Calculated properties

Calculations on GeH4N2 [P21, #4] with r²SCAN+rVV10 yield a net spin moment of 0.00 Bohr magnetons per atom.